Simulation summary

1. GaNiMg (Imma, #74): r2SCAN compression modulus 111 GPa
2. RuY₃ (Pnma, #62): r2SCAN V/N 26.9 Å³/atom
3. Pt₂PdK₂Se₄ (Fmmm, #69): HSE06 with spin-orbit coupling Eg^dir − Eg (HSE06+SOC) 0.00 eV
4. Ba7B16O31 (C2): r2SCAN static dielectric constant κ 6.4